The reaction Ru(cymene)(chd·H)* + H2 → RuH(cymene)(chd·H)* + H* (with that H on an atom that held the fragment) on β-Si3N4(0001) with 6.0 OH and 6.0 NH per nm², carrying the product of O-H* + Ru(cymene)(chd) → O-Ru(cymene)(chd·H)* (lateral cell area: 1.50 nm²) was studied in r2SCAN+rVV10 (remark: the slab has a lower form), where its H–O separation at the saddle point for the bond that forms equals 1.83 Å, its Ru–H separation at the saddle point for the bond that forms equals 2.18 Å, its H-H distance at the transition state, for a bond that the reaction breaks equals 0.78 Å and its minimum possible magnitude of the transition state's imaginary frequency equals 341 cm-1. Within r2SCAN+rVV10, the reaction C8H11O3Si* + H* → C8H12O3Si at a full inhibitor layer of trimethoxy(phenyl)silane (bound by SiPh(OMe)3 + H* → SiC8H11O2* + CH4O; 1.8 per nm²) on a-Al₂O₃ with an OH site density of 7.2 sites/nm² (lateral cell area: 1.11 nm²) (remark: one patch of a glass that a learned potential made; the slab has a lower form) is found to have a H–O separation at the saddle point for the bond that forms of 1.10 Å, an O–H separation at the saddle point for the bond that breaks of 1.36 Å, an O–Al separation at the saddle point for the bond that breaks of 2.03 Å, a minimum possible magnitude of the transition state's imaginary frequency of 228 cm-1 and a zero-point correction to the energy barrier (ΔZPE‡) of -0.09 eV. The reaction Co(C5H5)* + H2 → CoH(C5H5)* + H* (with that H on an atom that held the fragment) on amorphous HfO₂ surface with an OH density of 6.7 nm⁻² and chemisorbed O-Co(C₅H₅)* formed when cobaltocene reacts at O-H* and releases CpH (lateral cell area: 1.19 nm²) was studied in r2SCAN+rVV10 (remark: one patch of a glass that a learned potential made; the precursor's own reaction is doubtful; the reference surface relaxed to a lower form), where its H–O separation at the saddle point for the bond that forms equals 1.46 Å, its Co–H separation at the saddle point for the bond that forms equals 1.57 Å, its H-H distance at the transition state, for a bond that the reaction breaks equals 0.92 Å and its minimum possible magnitude of the transition state's imaginary frequency equals 333 cm-1. Within r2SCAN+rVV10, the reaction Ru(acac)(CO)2* + H2 → RuH(CO)2* + Hacac on methylated amorphous SiO2 (a model of SiOCH), with 2.8 Si-CH3 and 1.4 OH per nm², carrying the product of O-H* + Ru(acac)2(CO)2 → O-Ru(acac)(CO)2* + Hacac (lateral cell area: 1.45 nm²) (remark: one patch of a glass that a learned potential made; the slab may have a lower form) is found to have a H–O separation at the saddle point for the bond that forms of 1.27 Å, a Ru–H separation at the saddle point for the bond that forms of 1.69 Å, a H-H distance at the transition state, for a bond that the reaction breaks of 1.10 Å, a shorter of the two scissile ruthenium–oxygen bond distances at the transition state of 2.09 Å, a longer of the two scissile Ru–O bond lengths in the TS geometry of 2.24 Å and a minimum possible magnitude of the transition state's imaginary frequency of 1192 cm-1. Within r2SCAN+rVV10, the reaction MoOF3* + H2 → MoHF3(OH)* on O-MoOF₃*-bearing hydroxylated monoclinic ZrO₂(-111) (4.5 bridging OH per nm²), from O-H* + MoOF₄ → O-MoOF₃* + HF (lateral cell area: 1.33 nm²) is found to have a H–O separation at the saddle point for the bond that forms of 1.29 Å, a Mo–H separation at the saddle point for the bond that forms of 1.87 Å, a H-H distance at the transition state, for a bond that the reaction breaks of 1.02 Å and a minimum possible magnitude of the transition state's imaginary frequency of 1520 cm-1. Within r2SCAN+rVV10, the reaction RuCpEt(CO)2 → C9H9O2Ru* + H* (by C-H scission; RuCpEt(CO)2 = dicarbonyl(cyclopentadienyl)(ethyl)ruthenium) on wurtzite CoO(0001) with 5.7 bridging OH per nm² (a model of native cobalt oxide) (lateral cell area: 1.40 nm²) is found to have a H–O separation at the saddle point for the bond that forms of 1.33 Å, a C–Co separation at the saddle point for the bond that forms of 2.40 Å, a C–H separation at the saddle point for the bond that breaks of 1.32 Å and a minimum possible magnitude of the transition state's imaginary frequency of 1082 cm-1. The reaction Ru(acac)(CO)2* + H2 → RuH(CO)2* + Hacac on amorphous MoO3 with 4.1 OH per nm² (a model of molybdenum's native oxide), carrying the product of O-H* + Ru(acac)2(CO)2 → O-Ru(acac)(CO)2* + Hacac (lateral cell area: 1.46 nm²) was studied in r2SCAN+rVV10 (remark: one patch of a glass that a learned potential made; the precursor's own reaction is doubtful), where its H–O separation at the saddle point for the bond that forms equals 1.74 Å, its Ru–H separation at the saddle point for the bond that forms equals 2.11 Å, its H-H distance at the transition state, for a bond that the reaction breaks equals 0.77 Å, its shorter of the two scissile ruthenium–oxygen bond distances at the transition state equals 2.08 Å, its longer of the two scissile Ru–O bond lengths in the TS geometry equals 2.67 Å and its minimum possible magnitude of the transition state's imaginary frequency equals 473 cm-1. The reaction Ru(acac)2(CO)* + H2 → RuH(acac)(CO)* + Hacac on amorphous TiO2 with 4.1 OH per nm², carrying the product of Ru(acac)2(CO)2 → Ru(acac)2(CO)* + CO (lateral cell area: 1.46 nm²) was studied in r2SCAN+rVV10 (remark: one patch of a glass that a learned potential made), where its H–O separation at the saddle point for the bond that forms equals 1.17 Å, its Ru–H separation at the saddle point for the bond that forms equals 1.64 Å, its H-H distance at the transition state, for a bond that the reaction breaks equals 1.12 Å, its shorter of the two scissile titanium–oxygen bond distances at the transition state equals 2.22 Å, its longer of the two scissile Ti–O bond lengths in the TS geometry equals 2.23 Å and its shorter of the two scissile ruthenium–oxygen bond distances at the transition state equals 2.16 Å. The reaction C5H13O3Si* + H2O → C5H14O3Si + OH* at a full inhibitor layer of trimethoxy(propyl)silane (bound by Si(nPr)(OMe)3 + H* → SiC5H13O2* + CH4O; 1.8 per nm²) on TiN(111) with a full monolayer of O at the next-layer N lattice sites and 1/3 ML H bonded to O (lateral cell area: 1.62 nm²) was studied in r2SCAN+rVV10, where its H–O separation at the saddle point for the bond that forms equals 1.28 Å, its O–H separation at the saddle point for the bond that breaks equals 1.07 Å, its smallest of the 3 scissile oxygen–titanium bond distances at the transition state equals 2.11 Å, its longest of the 3 scissile O–Ti bond lengths in the TS geometry equals 3.46 Å, its minimum possible magnitude of the transition state's imaginary frequency equals 131 cm-1 and its zero-point correction to the TS energy referenced to the separated reactants equals 0.04 eV.